Calculated properties

r²SCAN run on LaCo2Si4 [No. 62] finished: calculated E_gap = 0.00 eV